Formula; Space group; System; Functional; Remark; Surface energy [J/m2]
rhombohedral ScVO3; R-3, no. 148; (11-20) surface plane, thickness t = 10.3 Å; DFT-r2SCAN; -; 1.5
tetragonal RuCuAl3; I4mm, no. 107; (110) surface plane, thickness t = 8.8 Å; DFT-HSE06; doubtful: it includes the strain energy of another functional's geometry; 1.3
L12 TiAl3; -; (111) surface plane, thickness t = 4.6 Å; LDA (VWN); doubtful: it includes the strain energy of another functional's geometry; 1.5
tetragonal Ir2Rh; I41/amd, no. 141; (001) surface plane, thickness t = 17.2 Å; DFT-r2SCAN; -; 2.9
In3P2As; Pmn21; (100) surface, 4.2 Å film; r²SCAN+D4+SOC; doubtful: it includes the strain energy of another functional's geometry; 0.6
orthorhombic AgNi2GaF8; Cmmm, no. 65; (010) surface plane, thickness t = 10.1 Å; WC; doubtful: it includes the strain energy of another functional's geometry; 0.4
hexagonal LaSeF; P63/mmc, no. 194; (11-20) surface plane, thickness t = 6.3 Å; DFT-PBEsol; -; 0.9
orthorhombic Nb8Fe; Fmmm, no. 69; (001) surface plane, thickness t = 13.6 Å; HSEsol; doubtful: it includes the strain energy of another functional's geometry; 2.6